Calculated properties

When rhombohedral YTlSe2 in R-3m is calculated with PET-OMAD-S (machine-learned potential), the direction-averaged lattice contribution to the thermal conductivity at 300 K is 1.239 W/mK, the phonon thermal conductivity perpendicular to the c-axis at 300 K is 1.308 W/mK, the lattice thermal conductivity parallel to c (300 K) is 1.100 W/mK and the isotropic average of the lattice thermal conductivity tensor at 300 K in the absence of isotopic disorder is 1.243 W/mK. When defect chalcopyrite cadmium aluminum selenide in I-4 is calculated with PET-OMat-S (machine-learned potential), the direction-averaged lattice contribution to the thermal conductivity at 300 K is 4.347 W/mK, the phonon thermal conductivity perpendicular to the c-axis at 300 K is 4.350 W/mK, the lattice thermal conductivity parallel to c (300 K) is 4.341 W/mK and the isotropic average of the lattice thermal conductivity tensor at 300 K in the absence of isotopic disorder is 4.431 W/mK.